Calculations on PtPd3SiGe3 [Pm] (-1% biaxial strain in the (001) plane) with DFT-PBE yield a first-shell Ge bond distance (max.) of 2.940 Å and a strain perpendicular to the (001) plane of 1.091 %.
With DFT-PBEsol, we obtain for Ge₅SSe₂Te₂ [Cm] (biaxial ε_∥ = -4.5%, (001) plane) a first-shell Ge bond distance (max.) of 3.081 Å and a strain perpendicular to the (001) plane of 5.931 %.
With DFT-PBEsol, we obtain for Ge3Sn2SiN8 [Pm] (+1% uniaxial strain along [100]) a first-shell Ge bond distance (max.) of 1.871 Å and a ⟨ε_⊥⟩ of -0.292 %.
With DFT-PBEsol, we obtain for GeO₆Si₂ [C2] (biaxial ε_∥ = -0.8%, (100) plane) a first-shell Ge bond distance (max.) of 1.742 Å and a strain perpendicular to the (100) plane of 0.472 %.
With DFT-PBEsol, we obtain for GeSi₅W₃ [Fmm2] (biaxial ε_∥ = +3%, (001) plane) a first-shell Ge bond distance (max.) of 2.721 Å and a strain perpendicular to the (001) plane of -0.988 %.
Calculations on Ge₅Sn [P2/m] (biaxial ε_∥ = +2.4%, (001) plane) with DFT-PBEsol yield a first-shell Ge bond distance (max.) of 2.645 Å and a strain perpendicular to the (001) plane of -1.105 %.
Calculations on SnGe [Fmmm] with DFT-r2SCAN yield a first-shell Ge bond distance (max.) of 2.822 Å.
Calculations on the tin germanide Sn₂Ge₃ [Cm] (biaxial ε_∥ = +0.75%, (001) plane) with DFT-r2SCAN yield a first-shell Ge bond distance (max.) of 2.700 Å and a strain perpendicular to the (001) plane of -0.487 %.
Calculations on GeSi [Pmma] (biaxial ε_∥ = -2%, (010) plane) with DFT-PBEsol yield a first-shell Ge bond distance (max.) of 2.410 Å and a strain perpendicular to the (010) plane of 1.123 %.
Calculations on Ge₂O₆Ti [C2] (biaxial ε_∥ = -1%, (010) plane) with DFT-PBE yield a first-shell Ge bond distance (max.) of 1.773 Å and a strain perpendicular to the (010) plane of 0.374 %.
With DFT-r2SCAN, we obtain for GeHfO₇Y₂ [Cm] (pressurized to 7.5 GPa) a first-shell Ge bond distance (max.) of 1.923 Å and a relative change in volume ΔV/V_0 of -5.234 %.
With rev-vdW-DF2, we obtain for Ge4S2SeTe [Pm] (+1% biaxial strain in the (001) plane) a first-shell Ge bond distance (max.) of 2.805 Å and a strain perpendicular to the (001) plane of -0.534 %.
With DFT-PBEsol, we obtain for GeN₈Si₅ [Pm] (biaxial ε_∥ = -1%, (001) plane) a first-shell Ge bond distance (max.) of 1.828 Å and a strain perpendicular to the (001) plane of 0.747 %.
Calculations on CGeSi₂ [Cm] (biaxial ε_∥ = +2%, (001) plane) with DFT-PBEsol yield a first-shell Ge bond distance (max.) of 2.451 Å and a strain perpendicular to the (001) plane of -1.258 %.
With DFT-r2SCAN, we obtain for W3MoGeSi7 [Amm2] (-1.5% biaxial strain in the (010) plane) a first-shell Ge bond distance (max.) of 2.651 Å and a strain perpendicular to the (010) plane of 0.746 %.
With DFT-PBEsol, we obtain for Ge₇Si₉ [Pm] (biaxial ε_∥ = +2.4%, (010) plane) a first-shell Ge bond distance (max.) of 2.508 Å and a strain perpendicular to the (010) plane of -1.053 %.